Computed values

* monoclinic HfO2, complex of a N-for-O substitution and a S-for-O substitution, charge 0, spin 1/2, on the O site with 4 Hf at a mean 2.20 Å and the O site with 3 Hf at a mean 2.08 Å, about C1 symmetry, nucleus: Hf with 6 O at 2.04 to 2.25 Å and 1 N at 2.33 Å, 2.33 Å from the atom with the most spin: PBEsol on HSE06 geometries (remark: this charge is never the stable one; the isotropic part lacks core polarization) isotropic ¹⁷⁷Hf hyperfine coupling a 46.3 MHz, axial ¹⁷⁷Hf hyperfine coupling b (A∥ = a + 2b) 7.40 MHz